| Formula | Symmetry | Case | Functional | Result | observed |
|---|---|---|---|---|---|
| Sn2Pb5Si | R3m | - | DFT-PBEsol | density 7.361 g/cm³; mean distance to the nearest neighbour 2.826 Å; lattice constant a 4.692 Å; lattice constant c 46.19 Å; mean distance from Si to its 4 nearest neighbours 2.766 Å; mean distance from Pb to its 4 nearest neighbours 2.899 Å | - |
| CdLaAg$_2$ | R$\bar{3}$m, rhombohedral | - | DFT (r2SCAN) | density 8.151 g/cm³; mean distance to the nearest neighbour 2.970 Å; lattice constant a 4.880 Å | - |
| body-centered cubic molybdenum | - | ε$_{biax}$ = +0.8% in the (110) plane | DFT (r2SCAN) | density 10.10 g/cm³; mean distance to the nearest neighbour 2.723 Å; shortest distance from Mo to its first shell of neighbours 2.723 Å; longest distance from Mo to its first shell of neighbours 2.750 Å; strain normal to the (110) plane -0.693 % | unstrained Mo (Im-3m): density = 10.22 g/cm³ (at STP) |
| HfZr$_2$RuN$_4$ | I4/mmm, tetragonal | - | DFT (r2SCAN) | density 9.344 g/cm³; mean distance to the nearest neighbour 2.208 Å; lattice constant a 4.549 Å; lattice constant c 8.897 Å; mean distance from the Ru site to its 6 nearest neighbours 2.278 Å | - |
| ordered Cd$_{0.75}$Hg$_{0.25}$Se$_{0.625}$Te$_{0.375}$ | P3m1, trigonal | - | DFT (r2SCAN) | density 6.140 g/cm³; mean distance to the nearest neighbour 2.705 Å; lattice constant a 4.458 Å; lattice constant c 29.12 Å; mean distance from the Hg site to its 4 nearest neighbours 2.733 Å | - |
| WMoIrAl | Pmmm | - | DFT (r2SCAN) | density 13.97 g/cm³; mean distance to the nearest neighbour 2.629 Å; lattice constant a 3.122 Å; lattice constant b 4.231 Å; lattice constant c 4.489 Å; mean distance from the Al site to its 12 nearest neighbours 2.816 Å | - |
| YInSc$_2$Te$_2$ | P4mm, tetragonal | - | DFT (r2SCAN) | density 5.732 g/cm³; mean distance to the nearest neighbour 3.037 Å; mean distance from Y to its 5 nearest neighbours 3.269 Å; mean distance from In to its 5 nearest neighbours 3.264 Å | - |
| Ag$_2$Te (disilver telluride) | P2$_1$2$_1$2$_1$, orthorhombic | - | DFT (r2SCAN) | density 8.164 g/cm³; mean distance to the nearest neighbour 2.806 Å; lattice constant a 4.536 Å; lattice constant b 7.557 Å; lattice constant c 8.149 Å; mean distance from the Te site to its 6 nearest neighbours 2.869 Å | Ag2Te (hessite, P21/c): density = 8.5 g/cm³ |